Computed values

crystal  system  theory  remark  result
amorphous InGaO_x (In/Ga = 1/5)  11 non-hydroxyl O atoms (those within 4 Å of the defect) at interstitial H (charge -1; as a hydroxyl; nearest metals Ga at 2.6 Å, Ga at 2.6 Å, In at 2.8 Å, Ga at 3.1 Å and Ga at 3.1 Å)  r²SCAN  not checked against measurements; a learned potential made the glass; metals trap two of the electrons, and in HSE06 such forms are almost never as stable as charge +1; without the cell's charged background, about 0.2 eV higher per unit of positive charge  mean initial-state O 1s binding-energy shift (relative to the same atoms without the defect) 0.00 eV
reduced-density amorphous InGaZnO4 (ρ = 5.24 g cm⁻³)  10 O atoms (those within 4 Å of the defect) at interstitial H (charge -1; as H on metal; nearest metals Ga at 1.5 Å, Ga at 2.8 Å, Zn at 3.0 Å, Ga at 3.1 Å and Zn at 3.7 Å)  r²SCAN  not checked against measurements; a learned potential made the glass; usually not the lowest form at this charge; without the cell's charged background, about 0.2 eV higher per unit of positive charge  mean initial-state O 1s binding-energy shift (relative to the same atoms without the defect) -0.15 eV
amorphous In-Ga-Zn oxide (In:Ga:Zn = 3:2:1)  102 O atoms, defect-free, quenched sample 2  r²SCAN  not checked against measurements; a learned potential made the glass  mean initial-state O 1s binding-energy shift (of the 4 bonded to 2 Ga and 1 Zn, relative to the mean of all) -0.17 eV; mean initial-state O 1s binding-energy shift (of the 17 bonded to 2 In and 1 Ga, relative to the mean of all) -0.14 eV; mean initial-state O 1s binding-energy shift (of the 3 bonded to 2 In and 2 Ga, relative to the mean of all) 0.03 eV; mean initial-state O 1s binding-energy shift (of the 14 bonded to 2 In, 1 Ga and 1 Zn, relative to the mean of all) 0.11 eV; mean initial-state O 1s binding-energy shift (of the 5 bonded to 2 In and 1 Zn, relative to the mean of all) -0.12 eV; mean initial-state O 1s binding-energy shift (of the 4 bonded to 3 In, relative to the mean of all) -0.27 eV
amorphous InZnO_x (In/Zn = 5/1)  11 O atoms (those within 4 Å of the defect) at an O vacancy (charge +2; the missing O was bonded to 1 In and 2 Zn; nearest metals In at 2.4 Å, Zn at 2.4 Å, Zn at 2.7 Å, In at 3.6 Å and In at 3.7 Å)  r²SCAN  not checked against measurements; a learned potential made the glass; without the cell's charged background, about 0.2 eV higher per unit of positive charge  mean initial-state O 1s binding-energy shift (relative to the same atoms without the defect) 0.25 eV
amorphous In-Ga-Zn oxide (In:Ga:Zn = 2:1:2)  14 O atoms (those within 4 Å of the defect) at an O vacancy holding one H (charge -1; as H on metal; the missing O was bonded to 1 In, 1 Ga and 1 Zn; nearest metals Ga at 1.8 Å, Zn at 2.0 Å, In at 2.5 Å, Zn at 3.0 Å and Zn at 3.3 Å)  r²SCAN  not checked against measurements; a learned potential made the glass; it may ionize in a larger cell; metals trap two of the electrons, and in HSE06 such forms are almost never as stable as charge +1; includes a lasting rearrangement of the glass; without the cell's charged background, about 0.2 eV higher per unit of positive charge  mean initial-state O 1s binding-energy shift (relative to the same atoms without the defect) 0.10 eV
amorphous In-Ga-Zn-O (In:Ga:Zn = 1:3:2)  13 O atoms (those within 4 Å of the defect) at an O vacancy holding one H (charge -1; as H on metal; the missing O was bonded to 1 In, 1 Ga and 2 Zn; nearest metals Ga at 1.5 Å, Zn at 1.9 Å, Zn at 2.6 Å, In at 2.7 Å and Ga at 3.6 Å)  r²SCAN  not checked against measurements; a learned potential made the glass; it may ionize in a larger cell; metals trap two of the electrons, and in HSE06 such forms are almost never as stable as charge +1; without the cell's charged background, about 0.2 eV higher per unit of positive charge  mean initial-state O 1s binding-energy shift (relative to the same atoms without the defect) -0.38 eV
amorphous In-Ga-Zn-O (In:Ga:Zn = 3:1:2)  12 O atoms (those within 4 Å of the defect) at interstitial H (charge -1; as H on metal; nearest metals Zn at 1.6 Å, Zn at 1.7 Å, Ga at 3.1 Å, In at 3.3 Å and In at 3.3 Å)  r²SCAN  not checked against measurements; a learned potential made the glass; usually not the lowest form at this charge; without the cell's charged background, about 0.2 eV higher per unit of positive charge  mean initial-state O 1s binding-energy shift (relative to the same atoms without the defect) -0.12 eV
amorphous In-Ga oxide (In:Ga = 1:2)  15 O atoms (those within 4 Å of the defect) at an O vacancy holding one H (charge +1; as H on metal; the missing O was bonded to 1 In and 3 Ga; nearest metals Ga at 2.1 Å, Ga at 2.1 Å, In at 2.2 Å, Ga at 2.4 Å and Ga at 3.2 Å)  r²SCAN  not checked against measurements; a learned potential made the glass; without the cell's charged background, about 0.2 eV higher per unit of positive charge  mean initial-state O 1s binding-energy shift (relative to the same atoms without the defect) 0.13 eV
amorphous In-Ga-Zn oxide (In:Ga:Zn = 2:2:1)  10 non-hydroxyl O atoms (those within 4 Å of the defect) at interstitial H (charge -1; as a hydroxyl; nearest metals In at 2.6 Å, Ga at 2.7 Å, In at 2.8 Å, In at 2.9 Å and In at 2.9 Å)  r²SCAN  not checked against measurements; a learned potential made the glass; the structure isn't a minimum in HSE06; metals trap two of the electrons, and in HSE06 such forms are almost never as stable as charge +1; includes a lasting rearrangement of the glass; without the cell's charged background, about 0.2 eV higher per unit of positive charge  mean initial-state O 1s binding-energy shift (relative to the same atoms without the defect) -0.09 eV
amorphous In-Ga-Zn-O (In:Ga:Zn = 1:1:4)  11 O atoms (those within 4 Å of the defect) at an O vacancy (charge +2; the missing O was bonded to 1 In, 1 Ga and 1 Zn; nearest metals In at 2.3 Å, Zn at 2.5 Å, Ga at 2.7 Å, In at 3.4 Å and In at 3.5 Å)  r²SCAN  not checked against measurements; a learned potential made the glass; without the cell's charged background, about 0.2 eV higher per unit of positive charge  mean initial-state O 1s binding-energy shift (relative to the same atoms without the defect) 0.20 eV
Ga2O3 with an amorphous structure  12 O atoms (those within 4 Å of the defect) at interstitial H (charge -1; as H on metal; nearest metals Ga at 1.6 Å, Ga at 2.3 Å, Ga at 2.6 Å, Ga at 2.7 Å and Ga at 3.1 Å)  r²SCAN  not checked against measurements; a learned potential made the glass; usually not the lowest form at this charge; includes a lasting rearrangement of the glass; without the cell's charged background, about 0.2 eV higher per unit of positive charge  mean initial-state O 1s binding-energy shift (relative to the same atoms without the defect) -0.04 eV
amorphous In2O3  11 non-hydroxyl O atoms (those within 4 Å of the defect) at interstitial H (charge +1; as a hydroxyl; nearest metals In at 2.6 Å, In at 2.6 Å, In at 2.6 Å, In at 3.1 Å and In at 3.5 Å)  r²SCAN  not checked against measurements; a learned potential made the glass; without the cell's charged background, about 0.2 eV higher per unit of positive charge  mean initial-state O 1s binding-energy shift (relative to the same atoms without the defect) 0.10 eV